Calculated properties

| crystal | symmetry | system | functional | remark | result |
|---|---|---|---|---|---|
| WSi2 | I4/mmm, tetragonal | Li substituting for W | optB86b-vdW on r2SCAN geometries | not checked against measurements; may not be converged with the cell's size | heat of solution of lithium (references: bulk Li and bulk W) 1.99 eV |
| CH3NC(CH3)NCH on the (0001) surface of ruthenium | - | - | r2SCAN+rVV10//rev-vdW-DF2 | the same calculation in rev-vdW-DF2 missed its lab check | formation energy relative to CH4(g), NH3(g) and H2(g) 3.67 eV |
| amorphous SiO2 slab bearing 4.1 OH per square nanometer of surface | - | band of the symmetric C-H stretch of CH2 bonded to two C (mixed with the symmetric C-H stretch of CH3 bonded to O; one mode per cell) at the reacting site after the step O-H* + Si(nPr)(OMe)3 → O-Si(nPr)(OMe)2* + MeOH, 1.5 nm² surface cell | rev-vdW-DF2 | such values missed their lab check in r2SCAN+rVV10; one small patch, and a learned potential made the glass; the product may have lower forms | harmonic frequency 2929 1/cm |
| melt-quenched amorphous InGaZnO4 (quench rate 270 K/ps) | - | O atom (bonded to 1 In, 1 Ga and 2 Zn; 3.82 Å from the defect) at an O vacancy (charge 0; the missing O was bonded to 2 In and 1 Zn; nearest metals Zn at 1.7 Å, In at 1.9 Å, In at 2.4 Å, Zn at 2.9 Å and Zn at 3.1 Å) | r2SCAN | such values missed their lab check; a learned potential made the glass | NQCC C_Q for ¹⁷O 3.22 MHz; η (EFG) 0.86 |
| clean (110) surface of molybdenum | - | reaction Mo(CO)6 → Mo(CO)5* + CO* at a full inhibitor layer of butanoic acid (bound by nPrCOOH → C4H7O* + O* + ½ H2; 3.9 per nm²), surface cell area 1.54 nm² | optB88-vdW//r2SCAN+rVV10 | not checked against measurements; the inhibitors move aside, over an unknown barrier | ΔE, separated reactants → adsorbed products -0.23 eV |
| unmodified (-111) face of monoclinic-phase HfO2 | - | etch step CHF3(g) → CF2 (near the surface, with no covalent bond to it) + F (on 1 Hf) + H (on 1 O) (CHF3 breaking its C-F bond), 1.31 nm² supercell | rev-vdW-DF2//r2SCAN+rVV10 | not checked against measurements; a lower path may exist | Ea from the adsorbed state 1.04 eV; TS energy relative to separated reactants 0.49 eV; Eb,rev 0.14 eV; effective barrier, defined as the largest rise from any state to a later state 1.04 eV |
| Si | - | substitutional Zn, charge state 0, 2 unpaired spins | PBEsol | rough, as its electronic state depends on the k-points | nearest-neighbor Zn–Si distance (3 Si atoms) 2.36 Å; Zn–Si bond-stretching force constant (3 nearest Si neighbours) 5.0 eV/Å²; interatomic distance r(Zn–Si) to the 4th closest Si atom 2.38 Å; Zn–Si stretching force constant for the 4th nearest Si atom 5.4 eV/Å² |
| gas-phase ion-pair formation e⁻ + TeH(NHMe) → TeH⁻ + NHMe⁺ (rearranged) + e⁻ | - | - | PBE0-D3(BJ)//ωB97X-D3(BJ) | not checked against measurements | thermochemical threshold Eth(0 K) 5.93 eV |